First-principles data

MgTiNiIr (space group F-43m); r2SCAN meta-GGA; formation energy: -0.57 eV/atom
BaLa2Sc2O7 (space group P42/mnm); r2SCAN shifted to the HSE06 gap; direct optical absorption onset E_onset at 1 μm⁻¹: 5.50 eV; calculated offset of the absorption onset above the band gap: 0.17 eV; direct optical absorption onset E_onset at 10 μm⁻¹: 6.21 eV; direct contribution to the absorption coefficient at 589 nm: 0.00 per μm; theoretical maximum power conversion efficiency of a 0.5 μm thick solar cell from direct absorption: 0.0 %
Ca4ErO(BO3)3 (space group Cm); r2SCAN meta-GGA; electron effective mass m*: 0.65 m_0
SrPd2Sb (space group Pnma); r2SCAN meta-GGA; 4d orbital population per Pd atom (occupied states): 9.5; E_F-referenced center of mass of the occupied Pd 4d partial DOS: -3.01 eV; 5s orbital population per Sb atom (occupied states): 1.6; E_F-referenced center of mass of the occupied Sb 5s partial DOS: -10.14 eV; 5p orbital population per Sb atom (occupied states): 3.8; E_F-referenced center of mass of the occupied Sb 5p partial DOS: -3.45 eV
C18H15ClN2O2 (space group P-1); r2SCAN+rVV10 shifted to the HSE06 gap; direct optical absorption onset E_onset at 1 μm⁻¹: 4.08 eV; calculated offset of the absorption onset above the band gap: 0.02 eV; direct optical absorption onset E_onset at 10 μm⁻¹: 4.12 eV; direct contribution to the absorption coefficient at 589 nm: 0.00 per μm; theoretical maximum power conversion efficiency of a 0.5 μm thick solar cell from direct absorption: 0.0 %
CaAuIn5 (space group P4/mmm); r2SCAN meta-GGA; average Bader charge of Ca: 1.30 e; average Bader charge of Au: -1.11 e; average Bader charge of In: -0.04 e
Cs2PbCl2F2 (space group I4/mmm); r2SCAN+rVV10 shifted to the HSE06 gap; real part of the refractive index at 589 nm with the electric field perpendicular to c: 1.73; refractive index for 589 nm light polarised parallel to the c-axis: 1.84
SnTe5 (space group C2/m); r2SCAN+rVV10; V_zz at the Sn nucleus: 0.89 ×10²¹ V/m²; η of the EFG at Sn: 0.21
FeTiF6 (space group C2); r2SCAN+U; V_zz at the Ti nucleus: -0.84 ×10²¹ V/m²; η of the EFG at Ti: 0.48; Ti quadrupolar coupling magnitude: 4.99 MHz; position of the highest-frequency peak in the titanium NQR spectrum: 1.04 MHz
Ag2MgInS4 (space group I-4); r2SCAN meta-GGA; imaginary part of the interband dielectric function at 0.5 eV: 7.7; imaginary part of the interband dielectric function at 0.75 eV: 6.2; imaginary part of the interband dielectric function at 1 eV: 4.5; imaginary part of the interband dielectric function at 1.25 eV: 2.1; imaginary part of the interband dielectric function at 1.5 eV: 1.1; imaginary part of the interband dielectric function at 2 eV: 0.72
Ba4Ga2O (space group P21/m); r2SCAN+rVV10; average Bader charge of Ba: 1.09 e; average Bader charge of Ga: -1.46 e; average Bader charge of O: -1.46 e
ordered W0.25Mo0.75B (space group Imm2); r2SCAN meta-GGA; ω_p: 5.56 eV; Fermi velocity v_F (rms): 6.27 ×10⁵ m/s; ρ_0λ product: 10.6 ×10⁻¹⁶ Ω m²; ω_p,min: 4.74 eV; Drude plasma energy (maximum over directions): 5.96 eV; resistivity × MFP along the best axis: 9.16 ×10⁻¹⁶ Ω m²